Y2SnI2 (R-3m) by HSE -> calculated minimum direct energy gap 0.89 eV
Ag2TeBr6 (P21/c) by HSE -> calculated minimum direct energy gap 2.74 eV, calculated band gap with SOC 2.51 eV
Ag2CdGeSe4 (I-4) by HSE -> calculated minimum direct energy gap 1.16 eV, calculated band gap with SOC 1.08 eV
AlSbO4 (Cmmm) by HSE -> calculated minimum direct energy gap 3.82 eV, calculated band gap with SOC 3.82 eV
cubic cesium sodium lanthanum bromide by r2SCAN+rVV10 -> calculated minimum direct energy gap 4.60 eV
AgIn3P2Se2 (P-4m2) by HSE -> calculated minimum direct energy gap 0.94 eV, calculated band gap with SOC 0.89 eV
Sr3CoN3 (P63/m) by r²SCAN -> calculated minimum direct energy gap 0.28 eV
BeZnSi2As4 (I-4) by HSE -> calculated minimum direct energy gap 1.77 eV, ρ_calc 4.42 g/cm3, decomposition energy (negative if stable) 13 meV per atom
IGZO (R3m) by HSE -> calculated minimum direct energy gap 3.04 eV, calculated band gap with SOC 3.02 eV, ρ_calc 6.39 g/cm3, decomposition energy (negative if stable) 21 meV per atom [experimental value: ZnInGaO4 (R-3m): band gap 3.5 eV (single crystal), density 6.1 g/cm³ (single crystal, epitaxial film, X-ray reflectivity); ZnInGaO4 (phase not stated): band gap 3.4 eV]
Cu2Mn(AsO4)2 (P-1) by r2SCAN+U -> calculated minimum direct energy gap 1.08 eV, calculated band gap with SOC 1.02 eV
Nb3Sb2Te5 (P42/mnm) by HSE -> calculated minimum direct energy gap 1.46 eV, calculated band gap with SOC 1.17 eV
MgCr2F12 (R-3) by HSE -> calculated minimum direct energy gap 2.65 eV
rhombohedral K2Sn2O3 (R-3m) by HSE -> calculated minimum direct energy gap 1.78 eV, calculated band gap with SOC 1.67 eV, ρ_calc 3.99 g/cm3, decomposition energy (negative if stable) -46 meV per atom [experimental value: density 3.98 g/cm³ (rhombohedral)]
magnesium disulfate (P-1) by HSE -> calculated minimum direct energy gap 7.87 eV
CsTbMgTe3 (Cmcm) by HSE (remark: 4f levels left out) -> calculated minimum direct energy gap 2.51 eV, calculated band gap with SOC 2.16 eV
BaSi2-type strontium digermanide by HSE -> calculated minimum direct energy gap 1.04 eV, calculated band gap with SOC 0.80 eV